Compound  Space group  System  Theory  r²SCAN BTE mode-averaged phonon linewidth normalized by frequency at room temperature with mass substitution on one element [%]  Relative coherence contribution to the lattice thermal conductivity at room temperature (BTE, r2SCAN, one element's mass changed) [%]  r2SCAN BTE 4ph share of heat-carrying phonon scattering at room temperature with mass substitution on one element [%]  Mean free path Λ$_{50}$ at which the normalized cumulative κ$_{lat}$ reaches 0.5 (r²SCAN BTE, one element's mass modified, T = 300 K) [nm]
Hg$_2$Ge$_2$AsP$_3$  C2  temperature: 300, mass of: Hg, mass: 112.4  Boltzmann equation in r2SCAN, with Hg's mass set to 112.4  1.78  2.36  19.8  77.1
Ni$_2$Gd$_2$Cl  P$\bar{6}$m2  temperature: 300, mass of: Ni, mass: 1.0  Boltzmann equation in r2SCAN+rVV10, with Ni's mass set to 1  5.04  2.80  16.2  6.5